Simulation summary

The (11-20) surface of 3R-CaGe2 [R-3m] (7.9 Å film) was studied in r²SCAN, where its mean nearest-neighbor separation equals 2.648 Å, its distance between the top and bottom atomic planes of the slab equals 6.051 Å and its shortest interatomic contact equals 2.458 Å.

The (100) surface plane of intermetallic ZrRuPdGa [I-4m2] (8.4 Å film) was studied in r²SCAN, where its mean nearest-neighbor separation equals 2.645 Å, its distance between the top and bottom atomic planes of the slab equals 6.518 Å and its shortest interatomic contact equals 2.582 Å.

Neutral Vac_Ti (14-fold site) in intermetallic Ti3MnPd4 [P4/mmm] (32-atom cell) was studied in r²SCAN, where its density of states N(E) averaged over approximately E_F ± 0.4 eV equals 0.702 states/eV per atom, its spin polarization near E_F equals -14.70 %, its total spin moment per cell equals 5.097 Bohr magnetons and its largest on-site spin moment equals 2.581 Bohr magnetons.

A sheet of ScInS3 (scandium indium sulfide) [Cmc21] (1 layer) was studied in rVV10, where its electron affinity (EA) equals 4.76 eV.

Nb_Mo in Chevrel-phase Mo3S4 (1 in 12) was studied in r2SCAN+rVV10, where its substitution energy E_sub equals -0.73 eV.

Within HSE06, the (001) surface plane of Na2Li2HfO4 (sodium lithium hafnium oxide) [C2/m] (12.2 Å film) is found to have a calculated band gap of 4.27 eV.

The (11-20) surface plane of ordered TaW0.5Mo0.5C2 [P3m1] (4.4 Å film) was studied in r2SCAN+SOC, where its density of states N(E) averaged over approximately E_F ± 0.2 eV equals 0.533 states/eV per atom.

Within r²SCAN, Sr2TiNbB8 (strontium titanium niobium boride) [Immm] is found to have a calculated band gap of 0.00 eV.

Within PBEsol, the (11-20) surface plane of RuTlF6 (ruthenium thallium fluoride) [R-3m] (11.5 Å film) is found to have a surface energy γ of 0.06 J m-2.

Within LDA, Ag4Cu5 [P3m1] is found to have an E_form of 0.10 eV atom⁻¹.

Within WC, neutral Vac_Te (4-fold site) in CsLaCdTe3 (cesium lanthanum cadmium telluride) [Cmcm] (36-atom cell) is found to have a calculated largest energy gap near the Fermi level of 1.396 eV and a calculated electronic gap between occupied and empty levels of 1.396 eV.

Within rVV10, a sheet of BiTe2 (bismuth telluride) [C2/m] (3 layers) is found to have an electron affinity (EA) of 4.23 eV.

Within PBEsol, NaIrS2 (sodium iridium sulfide) [P-3m1] is found to have a calculated largest energy gap near the Fermi level of 1.014 eV and a calculated electronic gap between occupied and empty levels of 1.014 eV.

Li_Pd in intermetallic Nb2Pd [P4/nmm] (1 in 8) was studied in PET-OMAD-S (machine-learned potential), where its substitution energy E_sub equals 0.87 eV.

Within r2SCAN+rVV10, neutral Sc_Y (site 3 of 3) in ordered Y3Sc0.5Al0.5N4 [R-3m] (48-atom cell, from the pure elements) (remark: doubtful: it includes the strain energy of another functional's geometry) is found to have a defect formation energy of -0.34 eV.

Mg2GeO4 [I41/amd] was studied in HSE06, where its lattice constant a equals 5.828 Å and its cell parameter along the c axis equals 8.241 Å.